Computed values

When the neutral Va_In defect (site 1 of 7) in trigonal In7GaN8 (space group P3m1, #156) (relative to the pure elements, supercell of 48 atoms) is calculated with PBE+D3 (remark: doubtful: it includes the strain energy of another functional's geometry), the formation enthalpy is 6.04 eV.
We ran SevenNet-0 (machine-learned potential) on Ge substituting for Al in Sc2Al (space group P63/mmc) (1 in 12) and found that its energy of substitution is -1.05 eV.
We ran GGA-PBE on the (11-20) surface of Li2TaNbO6 (space group R-3) (5.2 Å film) (remark: doubtful: the cells may differ in a second way, such as a distortion that only some of them made, so their differences needn't come from the stated change) and found that its theoretical E_gap is 3.62 eV.
We ran GGA-PBEsol on a (110) slab of tetragonal NiCu (space group P4/nmm, #129) (thickness t = 3.5 Å) and found that its electronic density of states near the Fermi level (within about 0.2 eV) is 1.392 states/eV per atom, its near-E_F spin polarization is -65.37 % and its largest local magnetic moment (spin contribution) is 0.560 μ_B.
When the Hg_In defect in orthorhombic AgInOSe (space group I212121, #24) (25% Hg doping) is calculated with GGA-PBEsol, the electronic density of states near the Fermi level (within about 0.4 eV) is 0.310 states/eV per atom.
We ran GGA-PBE on a (11-20) slab of wurtzite AlP (space group P63mc, #186) (thickness t = 11.7 Å) and found that its electron affinity is 3.89 eV.
We ran rev-vdW-DF2 on the Sb_Te defect (site 2 of 3) in trigonal WMoSeTe3 (space group P3m1, #156) (1-in-12 replacement) and found that its energy of substitution is 1.03 eV.
When the (010) surface of FeB-type TiSi (space group Pnma) (7.2 Å film) is calculated with WC, the vacuum work function is 3.75 eV.
When the neutral Va_Hf defect in a sheet of HfO2 (36-atom supercell) is calculated with LDA, the total magnetic moment per cell is 4 μ_B and the largest local magnetic moment (spin contribution) is 0.405 μ_B.
We ran MACE-MPA-0 (machine-learned potential) on a (10-10) slab of trigonal Co2NiSi6 (space group P-3m1, #164) (thickness t = 9.8 Å) and found that its surface energy γ is 1.64 J/m².
When a (111) slab of L12 MnPt3 (thickness t = 11.2 Å) is calculated with optB86b-vdW, the vacuum work function is 5.44 eV.
When cubic CsRbSnI6 (space group F-43m, #216) is calculated with HSE06+D3(BJ), the theoretical widest gap in the density of states around E_F is 2.040 eV and the theoretical HOMO-LUMO gap is 0.700 eV.
We ran GGA-PBE on a (001) slab of B1 ZrN (thickness t = 9.2 Å) and found that its surface energy γ is 1.44 J/m².
We ran MACE-MPA-0+D3(BJ) (machine-learned potential) on the I_Se defect in trigonal Ga4SeS3 (space group P3m1, #156) (1-in-4 replacement) and found that its energy of substitution is 0.37 eV.
When a sheet of NbWTe4 (space group Cm) (2 layers) is calculated with LDA, the vacuum work function is 5.21 eV.
We ran GGA-PBEsol on the Zr_Y defect in orthorhombic YAlO3 (space group Imma, #74) (1-in-8 replacement) and found that its cell parameter a is 5.217 Å, its cell length b is 7.375 Å, its unit-cell parameter c is 5.236 Å, its mean dopant–neighbour distance over the 5 closest atoms is 2.225 Å and its relative variation of the volume per atom is -0.267 %.
When monoclinic Ge3Si5 (space group Pm, #6) is calculated with HSE03, the theoretical widest gap in the density of states around E_F is 0.863 eV and the theoretical HOMO-LUMO gap is 0.863 eV.
When SiC3 (space group P-4m2) is calculated with PET-MAD-S 1.6 (machine-learned potential), the atomic volume is 8.0 Å³/atom.
We ran LDA on rutile CrO2 and found that its electronic density of states near the Fermi level (within about 0.2 eV) is 0.252 states/eV per atom, its near-E_F spin polarization is 100 % and its largest local magnetic moment (spin contribution) is 2.188 μ_B.
We ran GGA-PBE on a (010) slab of monoclinic Cu2GaAlO4 (space group C2/m, #12) (thickness t = 5.9 Å) and found that its ionization potential (IP) is 4.87 eV.
We ran r2SCAN+D3(BJ) on a sheet of As2O3 (space group Fdd2) (2 layers) and found that its ionization potential (IP) is 6.22 eV.
We ran LDA on orthorhombic AuIn2Sn2 (space group Fmm2, #42) (remark: doubtful) and found that its electronic density of states near the Fermi level (within about 0.4 eV) is 0.470 states/eV per atom.
When a (100) slab of tetragonal RhCuAl4 (space group I422, #97) (thickness t = 5.9 Å) is calculated with LDA, the surface energy γ is 1.79 J/m².
When the As_Si defect (site 4 of 4) in monoclinic Ni3IrSi4 (space group Pm, #6) (1-in-16 replacement) is calculated with GGA-PBEsol, the electronic density of states near the Fermi level (within about 0.4 eV) is 0.302 states/eV per atom.
When a (0001) slab of alpha-quartz SiO2 (space group P3221, #154) (thickness t = 9.2 Å) is calculated with PBE+D3(BJ) (remark: doubtful: it includes the strain energy of another functional's geometry), the surface energy γ is 2.34 J/m². Experiment gives SiO2 (quartz, P3121) a mean surface energy of 0.78 J/m² (powder).
When a two-dimensional crystal of trigonal MoSeTe (space group P-3m1, #164) (3-layer slab) is calculated with PBE+D3(BJ), the cleavage energy E_cl is 0.60 J/m².
When As substituting for Ge (site 2 of 2) in GeSi6 (space group Cm) (1 in 6) is calculated with r²SCAN, the cell parameter a is 6.700 Å, the cell length b is 3.863 Å, the unit-cell parameter c is 22.18 Å, the mean dopant–neighbour distance over the 4 closest atoms is 2.421 Å and the relative variation of the volume per atom is -0.223 %.
When the Ge_Al defect (site 4 of 4) in rhombohedral Al4P3Sb (space group R3m, #160) (1-in-16 replacement) is calculated with optB88-vdW, the electronic density of states near the Fermi level (within about 0.4 eV) is 0.105 states/eV per atom.
When tetragonal SiGeC2 (space group P-4m2, #115) is calculated with r²SCAN, the cell parameter a is 3.156 Å and the unit-cell parameter c is 8.920 Å.
When a (111) slab of isoferroplatinum (Pt3Fe) (thickness t = 8.9 Å) is calculated with vdW-DF-cx (remark: not the ground state; doubtful: it includes the strain energy of another functional's geometry), the surface energy γ is 2.22 J/m².
We ran PET-OMat-S (machine-learned potential) on cubic Co3RuSi8 (space group Pm-3m, #221) and found that its atomic volume is 13.6 Å³/atom.
We ran GGA-PBEsol on the I_Cl defect in tetragonal Ac2O2BrCl (space group P4mm, #99) (1-in-4 replacement) and found that its energy of substitution is 1.21 eV.